- CuFe2IO6 in #146: DFT-r2SCAN (remark: not the ground state; doubtful) electron effective mass m* 2.39 mₑ
- MgVO3 in Cmcm, -2% biaxial strain in the (010) plane: DFT-PBEsol (remark: doubtful) electron effective mass m* 2.27 mₑ
- Br3ClCs2Ge in #71, -3% biaxial strain in (001), no Poisson relaxation: DFT-PBEsol electron effective mass m* 0.13 mₑ
- F6InSb in #12, uniaxial strain ε = +1.5% along [100]: DFT-PBEsol (remark: doubtful) electron effective mass m* 0.52 mₑ